Hf$_2$ZrSe$_3$Te$_3$ (space group #156), under biaxial strain of +1% in the (0001) plane, other dimensions fixed by DFT-PBEsol -> density of states within about 0.2 eV of the Fermi energy 0.222 states/eV per atom
BaSrRu$_2$O$_6$ (space group #123) by BLYP -> density of states within about 0.2 eV of the Fermi energy 0.408 states/eV per atom, degree of spin polarisation around E$_F$ -13.04 %, largest local spin magnetic moment μ$_{spin}$ 1.043 μB
CoPt$_3$GeSi$_3$ (space group #6), under 8 GPa by WC -> density of states within about 0.2 eV of the Fermi energy 0.282 states/eV per atom
Ti2SiGe (space group P-6m2) by DFT (LDA) (remark: doubtful) -> density of states within about 0.2 eV of the Fermi energy 0.487 states/eV per atom
CoCuSnBi (space group P3m1), on the lattice of AuCuSnBi by WC -> density of states within about 0.2 eV of the Fermi energy 0.828 states/eV per atom, average v$_F$ 3.543 10⁵ m/s, largest local spin magnetic moment μ$_{spin}$ 0.002 μB
Mn$_2$FeGe (space group #40) by DFT-PBE -> density of states within about 0.2 eV of the Fermi energy 0.776 states/eV per atom, degree of spin polarisation around E$_F$ 14.01 %, largest local spin magnetic moment μ$_{spin}$ 1.722 μB
Pd$_2$In$_3$ (space group #164) by DFT (LDA) -> density of states within about 0.2 eV of the Fermi energy 0.316 states/eV per atom
IrPt2PdSi4 (space group Pm), -1.5% uniaxial strain along [001] by DFT-PBE -> density of states within about 0.2 eV of the Fermi energy 0.245 states/eV per atom, strain-induced change in total energy 2.053 meV atom⁻¹, applied uniaxial stress (σ > 0 for tension) -3.031 GPa